| formula | system | theory | remark | shortest bond from adsorbate Ru to surface Ru [angstrom] | shortest C-Ru distance (adsorbate C, surface Ru) [angstrom] | d_max(C-C) within the adsorbate [angstrom] | length of the Ru–H bond in the adsorbed state [angstrom] | length of the Ru–C bond in the adsorbed state [angstrom] |
|---|---|---|---|---|---|---|---|---|
| Ru(PhEt)(chd) adsorbed on Ru(10-15) precovered with 5.9 CO per nm² | 1.69 nm² cell, PhEt: ethylbenzene, chd: 1,3-cyclohexadiene | rev-vdW-DF2 | a bond is so stretched that an adsorbate may be little more than its pieces; an adsorbate's ring lies on the surface, and has nearly left its metal | 2.55 | 2.16 | 1.53 | 1.99 | 2.15 |